| compound | space group | case | method | remark | result | observed |
|---|---|---|---|---|---|---|
| AlScO3 | C2/m | -2.25% uniaxial strain along [100], other dimensions held | PET-OMat-S+D3(BJ) (machine-learned potential) | - | energy relative to the unstrained cell 4.297 meV/atom; uniaxial stress, positive in tension -5.487 GPa | - |
| FeBi2ScO6 | R3 | +1.5% uniaxial strain along [0001] | PBE | not the ground state | net magnetic moment 0.50 μB per atom | - |
| PdRb2C2 | P-3m1 | on the lattice of K2PdC2 | PBEsol | - | hole mass (harmonic mean over directions) 0.557 m_e | - |
| Hf2TiMoSi4 | Pm | - | WC | - | density of states within about 0.2 eV of the Fermi level 0.533 states/eV per atom | - |
| SrGa2ZrO6 | R32 | - | MACE-MPA-0 (machine-learned potential) | - | lowest optical phonon at the zone centre (negative if imaginary) -251.8 cm⁻¹ | - |
| Ti2ZrPb3O9 | Pmm2 | - | PBE | - | lattice constant a 3.953 Å; lattice constant b 11.77 Å; lattice constant c 4.628 Å; density 7.344 g/cm³; mean distance to the nearest neighbour 2.024 Å | - |
| Al2RuBiO6 | R3 | - | PET-OMat-S (machine-learned potential) | - | lowest optical phonon at the zone centre (negative if imaginary) 126.8 cm⁻¹ | - |
| ordered Hg0.5Zn0.5Te | P-4m2 | - | PBEsol | - | volume 31.2 Å³ per atom | - |
| Sn2Mn3Ti3 | P-6m2 | - | PBEsol | doubtful: it includes the strain energy of another functional's geometry | formation energy -0.07 eV per atom | - |
| ordered Mg0.5Zn0.5O | P-4m2 | -2.4% biaxial strain in the (110) plane | GW (G₀W₀@PBE) | - | calculated band gap 3.57 eV | Mg0.5Zn0.5O (alloy): band gap 4.5 eV (film, metastable solid solution) |
| CoAl3 | P4/mmm | +1.6% biaxial strain in the (001) plane | PBEsol | without LO-TO splitting | highest zone-center phonon frequency 312 cm⁻¹ | - |
| GaIn2Te2S2 | Pm | - | PBE+D3(BJ) | - | formation energy -0.35 eV per atom | - |
| Na4SnO4 | P-1 | -1% uniaxial strain along [001] | PBE | doubtful | hole mass (harmonic mean over directions) 7.672 m_e | - |
| SbTe | P-3m1 | - | PBEsol | - | formation energy -0.10 eV per atom | - |
| Zn3Ca2Si | R-3m | - | PBE | - | formation energy -0.28 eV per atom | - |
| cubic TiPbO3 | Pm-3m | - | MACE-MPA-0 (machine-learned potential) | - | energy relative to the R3m structure 22.96 meV/atom | - |
| Sn8PdPt | C222 | +1% uniaxial strain along [100] | SCAN | - | calculated band gap 0.00 eV | - |
| In2GeSnO7 | Cm | - | PBE | - | mean electron effective mass 0.23 electron masses | - |
| GePb3C3Sn | Pm | -1% biaxial strain in the (100) plane | PBEsol | - | volume 20.4 Å³ per atom | - |
| MgGePSb | R3m | - | r2SCAN | doubtful | mean Fermi velocity 3.469 10⁵ m/s | - |
| AlScYN3 | P3m1 | +1% biaxial strain in the (0001) plane | PBEsol | - | calculated band gap 0.25 eV | - |
| CuOsZr2 | P4/mmm | +1.6% uniaxial strain along [110], other dimensions held | PBE | doubtful: the differences between the cells may be largely numerical noise or rounding | density of states within about 0.2 eV of the Fermi level 0.820 states/eV per atom; mean Fermi velocity 3.205 10⁵ m/s | - |
| SnZrSr2O6 | I4/m | - | SevenNet-0 (machine-learned potential) | - | volume 14.1 Å³ per atom | - |
| Pb3Ba | R-3m | - | PBE+D3(BJ) | - | density of states within about 0.4 eV of the Fermi level 0.480 states/eV per atom | - |
| Ti5CN4 | I4/m | +0.8% biaxial strain in the (001) plane | GFN1-xTB (tight binding) | - | energy relative to the unstrained cell 1.683 meV/atom; mean in-plane stress, positive in tension 3.057 GPa | - |
| TeMoO6 | P4/mmm | - | PET-OMAD-S (machine-learned potential) | - | elastic constant C44 58.64 GPa | - |
| ordered Ge0.25Si0.75O2 | C2/m | +1% biaxial strain in the (001) plane | PET-OMat-S (machine-learned potential) | - | volume 8.5 Å³ per atom | - |
| PdB | Pnma | - | PET-OMat-S (machine-learned potential) | doubtful: it relaxed to a cell whose proportions differ from the given one's by over 8% | volume 10.8 Å³ per atom | - |
| SrHfO3 | P4/mbm | -3% biaxial strain in the (110) plane | PBEsol | - | volume 13.0 Å³ per atom | - |
| CoFe3B4 | Pm | - | MACE-MPA-0 (machine-learned potential) | without LO-TO splitting | highest zone-center phonon frequency 715 cm⁻¹ | - |
| TiSiO4 | P2 | +3% uniaxial strain along [001] | PBEsol | - | lattice constant a 5.801 Å; lattice constant b 5.309 Å; lattice constant c 9.509 Å; density 2.381 g/cm³; mean distance to the nearest neighbour 1.675 Å; shortest distance from O to its first shell of neighbours 1.624 Å | - |
| Co3Ni2Cu | P-3m1 | - | rev-vdW-DF2 | - | density of states within about 0.2 eV of the Fermi level 1.092 states/eV per atom; spin polarisation near the Fermi level -69.00 %; largest spin moment on one atom 1.640 μB | - |